We ran LAK on r²SCAN geometries on an O atom (bonded to 2 In and 2 Zn at 2.01 to 2.22 Å) in amorphous InGaZnO4 quenched at 270 K/ps (melt-quench model no. 8, without defects) (remark: such values missed their lab check; a learned potential made the glass) and found that its quadrupole coupling C_Q of ¹⁷O is 1.27 MHz.